compound & space group & method & K0 [GPa] \\
\hline
BiInS2 & R-3m & r2SCAN & 40 \\